tetragonal SnInCu6 (P4/nmm), periodic 2/2 multilayer by PET-OMAD-S (machine-learned potential) -> bulk modulus K 117 GPa
NiAs-type AlP (P63/mmc) by DFT (r2SCAN) -> bulk modulus K 114 GPa; vs experimental value: AlP (F-43m): bulk modulus = 95 GPa
rhombohedral ZnSiO3 (R3c) by SevenNet-0 (machine-learned potential) -> bulk modulus K 215 GPa; vs experimental value: ZnSiO3 (clinopyroxene P21/c): bulk modulus = 68 GPa (high-pressure phase)
monoclinic Bi2Fe2Sr2N (C2/m) by PET-OMat-S (machine-learned potential) (remark: not the ground state) -> bulk modulus K 46 GPa